Simulation summary

formula	case	functional	remark	result
CH3N(CH2)CH3(a) → CH3N(CH2)CH2(a) + H(a) on the Al-terminated (10-11) face of Ni2Al3	-	harmonic transition-state theory on RPBE//rev-vdW-DF2	-	log10(k_1/s⁻¹), forward step, T = 200 °C -1.4; log10(k_1/s⁻¹), forward step, T = 300 °C 1.1; log10(k_1/s⁻¹), forward step, T = 400 °C 2.8; log10 of the reverse reaction rate per site in s⁻¹ at unit coverages and 300 °C -3.1
Co substituting for Ti at the coincidence interface of C54 TiSi2(001) with Si-terminated 3C-SiC(111)	substituting for Ti 1.2 Å from the interface plane, one solute atom per 0.59 nm², matched at 3:7 surface cells, rotated by 10.7°, SiC strained by 1.6% and 1%, with a the shortest axis and c the longest	DFT (r2SCAN)	not checked against measurements; an idealized interface, with no sites tried inside the SiC	energy change on moving the solute from a substitutional site in bulk TiSi2 to the segregation site -1.56 eV
ideal fcc Cu crystal	0 K tensile loading normal to (771), laterally clamped and unsheared, slip excluded by the minimal cell, tension-positive convention	DFT (PBEsol)	-	normal stress at 0% strain 0.1 GPa; normal stress at 3% strain 6.5 GPa; normal stress at 6% strain 11.5 GPa; normal stress at 9% strain 15.4 GPa; normal stress at 12% strain 18.1 GPa; normal stress at 15% strain 19.7 GPa
In2O3 in the amorphous phase	O atom (bonded to 3 In; 2.68 Å from the defect) at an O vacancy holding two H (charge 0; as two H on metals; the missing O was bonded to 4 In; nearest metals In at 2.1 Å, In at 2.2 Å, In at 2.4 Å, In at 2.9 Å and In at 3.9 Å)	HSE06 on r²SCAN geometries	such values missed their lab check; a learned potential made the glass	¹⁷O NMR quadrupolar coupling parameter C_Q 5.68 MHz